Computed values

Q: What does DFT-r2SCAN give for Pt$_2$RbS$_3$ (R$\bar{3}$m, rhombohedral)?
A: The magnetization M is 0.0 μB/atom.

Task: estimate the r2SCAN+rVV10 result for LaCuI (C2/m).
Answer: magnetization M 0.0 μB/atom

Task: estimate the r2SCANh result for Hg2Cd2ZnTe5 (I-4m2).
Answer: magnetization M 0.0 μB/atom

Q: What does DFT-HSE06 give for Ba3Nb2O7 (I4/mmm)?
A: The magnetization M is 0.0 μB/atom.

Q: What does DFT-r2SCAN give for Ti5N4 (C2/m)?
A: The magnetization M is 0.0 μB/atom.

Task: estimate the r2SCAN+rVV10 result for Zr$_3$Li$_4$O$_8$ (C2/m, monoclinic).
Answer: magnetization M 0.0 μB/atom

Q: What does DFT-r2SCAN give for SrNi2Pt3 (P6/mmm)?
A: The magnetization M is 0.0 μB/atom.

Task: estimate the DFT-r2SCAN result for NiIrIn (C2/m).
Answer: magnetization M 0.2 μB/atom